Calculations on Mg(10-10) (P63/mmc) grown on TaNi2(001) (I4/mmm) with r2SCAN+rVV10 yield a separation work of 3.19 J m-2, a shortest interatomic distance across the interface of 2.61 angstrom and an interfacial contact potential of -1.64 eV. Calculations on the 4H-SiC/a-BaO interface with dielectric-dependent PBE0 (remark: a learned potential made the glass) yield a computed energy gap of the insulator of 3.70 eV. With r2SCAN+rVV10, we obtain for CuInTe2(001) (I-42d) grown on LaP(100) (Fm-3m) a separation work of 0.989 J m-2, a shortest interatomic distance across the interface of 2.46 angstrom and an interface dipole Δ of 2.04 eV. Calculations on Bi(0001) (R-3m) grown on W(110) (Im-3m), fit 3 with r2SCAN+rVV10 yield a separation work of 1.47 J m-2, a shortest interatomic distance across the interface of 2.78 angstrom and an interfacial contact potential of -0.864 eV.